First-principles data

DFT (r2SCAN) gives tetragonal CuInAl (P4/nmm) a L* (CIELAB colour) of 82, a color coordinate a* of -5, a b* of -13 and a C* of 14.

DFT (r2SCAN) gives tetragonal YRh4CuGa2 (P4/mmm) a bulk elastic modulus of 177 GPa.

DFT (r2SCAN) predicts that monoclinic Ag3Se2 (C2/m) has a reflectivity (450 nm) of 34 %, a reflectivity (550 nm) of 33 %, a reflectivity (633 nm) of 30 % and a reflectivity (650 nm) of 29 %.

r2SCAN+rVV10 predicts that BaAg8Te6 (R-3) has a free-carrier plasma frequency of 2.25 eV, a root-mean-square Fermi velocity of 2.99 ×10⁵ m/s, a bulk resistivity × electron mean free path of 32.4 ×10⁻¹⁶ Ω m², a lowest free-carrier plasma energy of 0.90 eV, a maximum plasma energy ħω_p of 2.68 eV and a figure of merit ρλ along the optimal transport axis of 23.2 ×10⁻¹⁶ Ω m².

r2SCAN+rVV10 predicts that europium-151 Mössbauer spectra of hexagonal Eu(SH)Br (P63mc) has a Eu Mössbauer isomer shift with respect to EuF3 of -12.9 mm/s, a quadrupole coupling eQV_zz at the Eu site of 12.59 mm/s, a V_zz(Eu) of 10.0 ×10²¹ V/m² and a (V_xx − V_yy)/V_zz at the Eu site of 0.00.

r2SCAN+rVV10 shifted to the HSE06 gap gives triclinic PdH2I4 (P-1) a refractive index n at 35° from [010] (λ = 589 nm) of 2.14, a RI at 589 nm (36° from the c axis) of 2.72 and a refractive index n at 12° from [100] (λ = 589 nm) of 3.01.

r2SCAN+rVV10 predicts that rhombohedral CsLaPo2 (R-3m) has an electron DOS effective mass of 1.4 m0, a conduction band effective density of states N_c at 300 K of 4e+19 cm⁻³, an energy offset of the second conduction band from the first of 0.85 eV, a hole effective mass m_h* of 0.68 m0, a m_dh* of 1.3 m0 and a N_V (300 K) of 3.7e+19 cm⁻³.

DFT (r2SCAN) gives Rb2NaPuOF5 (I4mm) an electron mass m* in the basal (ab) plane of 50 m0.

r2SCAN with spin–orbit coupling predicts that monoclinic Na3Ca2TaSe6 (C2/m) has a r2SCAN E_g w/ SOC of 1.11 eV.

DFT (r2SCAN) gives orthorhombic Sr2Ag5Al5 (Amm2) (remark: metallic, and in good metals electrons carry most of the heat) a Pugh's ductility index (B/G) of 1.82, a longitudinal sound velocity of 4.48 km s⁻¹, a speed of sound (transverse waves) of 2.52 km s⁻¹, a Debye-averaged speed of sound of 2.81 km s⁻¹, a Debye temperature of 302 K and a κ_L,min of 0.69 W/mK.

DFT (r2SCAN) gives HfPd6In5 (Cmmm) a Bader partial charge averaged over Hf sites of 1.78 e, a Bader partial charge averaged over Pd sites of -0.75 e and a Bader partial charge averaged over In sites of 0.54 e.

DFT (r2SCAN) predicts that orthorhombic Sr2PtAgIn4 (Amm2) has a density of states at the Fermi level of 0.38 per eV per atom.

DFT (r2SCAN) predicts that SrYCu2 (P4/mmm) has a heat of formation of -0.07 eV/atom.

DFT (r2SCAN) predicts that the 155Gd Mössbauer spectrum of GdPtSb (F-43m) has a Gd IS (vs. SmPd3 source) of 0.40 mm/s, a quadrupole coupling eQV_zz at the Gd site of -0.01 mm/s, a V_zz(Gd) of -0.028 ×10²¹ V/m² and a (V_xx − V_yy)/V_zz at the Gd site of 0.00.

DFT (r2SCAN) predicts that Zr2PbC (P63/mmc) has a L* (CIELAB colour) of 77, a color coordinate a* of -3, a b* of 3 and a C* of 4.

DFT (r2SCAN) gives beta-RbCuC2 a V_zz(Rb) of 9.47 ×10²¹ V/m², a (V_xx − V_yy)/V_zz at the Rb site of 0.00, a magnitude of the Rb quadrupole coupling constant of 30.6 MHz, a highest-frequency Rb NQR line of 15.3 MHz, a V_zz(Cu) of -18.7 ×10²¹ V/m² and a (V_xx − V_yy)/V_zz at the Cu site of 0.00.